DFT results

Li$_{2}$HgGeS$_{3}$Se in #8 was studied in HSE06 hybrid DFT, where its mean electron mass equals 0.22 electron masses.
CsBiSSe in #160 ((0001) in-plane biaxial strain of -1.6%) was studied in r2SCAN meta-GGA, where its mean electron mass equals 0.23 electron masses.
Within rVV10, C$_{4}$H$_{9}$P$_{7}$ in #11 is found to have a mean electron mass of 1.11 electron masses.
C$_{4}$H$_{10}$N$_{2}$S$_{4}$ in #14 ([010]–[001] shear strain: +4.5%) was studied in r2SCAN+D4, where its mean electron mass equals 1.33 electron masses.
Within PBEsol+D3(BJ), C$_{6}$H$_{18}$Si$_{2}$Se in #15 is found to have a mean electron mass of 0.52 electron masses.
Within DFT (PBEsol), AgBaCoH6 in F-43m is found to have a mean electron mass of 0.96 electron masses.
SiCl$_{3}$ in #148 was studied in r2SCAN+D3(BJ), where its mean electron mass equals 1.44 electron masses.
Within HSE06 hybrid DFT, Ga$_{3}$BPAs$_{2}$Sb in #1 (remark: doubtful) is found to have a mean electron mass of 0.19 electron masses.
Ge$_{3}$SnHf$_{2}$O$_{9}$ in #123 (under 1.5 GPa pressure) was studied in r2SCAN meta-GGA (remark: doubtful), where its mean electron mass equals 0.30 electron masses.
Within r2SCAN meta-GGA, MgCdBe$_{2}$Te$_{4}$ in #156 (remark: doubtful) is found to have a mean electron mass of 0.23 electron masses.
C$_{3}$H$_{7}$PO$_{2}$ in #2 (under 1 GPa pressure) was studied in rVV10 (remark: doubtful), where its mean electron mass equals 5.56 electron masses.
Within rVV10, C$_{8}$H$_{6}$F$_{4}$ in #2 (remark: doubtful) is found to have a mean electron mass of 2.39 electron masses.
Zn2In2N2SO in Pm was studied in r2SCAN meta-GGA, where its mean electron mass equals 0.07 electron masses.
Within HLE17, BaIn$_{2}$SnO$_{6}$ in #148 (lattice fixed to that of SrIn$_{2}$SnO$_{6}$) is found to have a mean electron mass of 0.42 electron masses.
Within r2SCAN meta-GGA, Ba2ZnWO6 in Fm-3m is found to have a mean electron mass of 1.52 electron masses.
Al$_{7}$N$_{2}$P$_{5}$ in #119 (lattice fixed to that of Ga$_{7}$N$_{2}$P$_{5}$) was studied in DFT (PBEsol), where its mean electron mass equals 0.23 electron masses.